Simulation summary

| formula | space group | system | method | result |
|---|---|---|---|---|
| PdTl | Pmmm | no spin | r2SCAN | formation enthalpy 0.1 eV/atom |
| Zr2SiB2 | P-6m2 | - | PBE | bulk modulus K 170 GPa |